Formula	Functional	Remark	Adsorption energy from the free atom (negative if bound) [eV]
single copper adatom on two pseudomorphic layers of Co on Cu(100)	PBEsol	the same calculation in r2SCAN+rVV10 missed its lab check on metal adatoms; the added element's arrangement is assumed	-3.593